formula & system & functional & remark & result \\
\hline
H-covered Si(110) & reaction SiCl4(g) + H* → SiCl3* + HCl(g) (exchange with a surface group; the two bonds swap partners) at a surface Si atom, 1.25 nm² cell & ωB97M-V//r2SCAN+rVV10 with a CCSD(T) cluster correction & not checked against measurements & precursor-state adsorption energy before reaction (negative = bound) -0.34 eV; energy change on going from the separated reactants to the separated products 0.68 eV; reaction energy from separated reactants to adsorbed products, before desorption 0.46 eV; E$_{des}$ (product) 0.22 eV \\
OH-terminated α-cristobalite SiO$_{2}$(101) with 4.9 OH nm⁻² as single silanols & reaction O-H* + SiMeCl3 → O-SiMeCl2* + HCl (first ligand exchange), calculated in a cell of 1.63 square nanometers & HSE06-D3(BJ)//r2SCAN+rVV10 with a ωB97M-V cluster correction & not checked against measurements & energy of adsorption of the unreacted species (exothermic taken as negative) -0.58 eV; final-state energy with the by-product desorbed, referenced to the isolated reactants -0.57 eV; reaction energy from isolated reactants to adsorbed products (before desorption) -1.04 eV; energy cost of releasing the product molecule from the surface into the gas phase 0.47 eV \\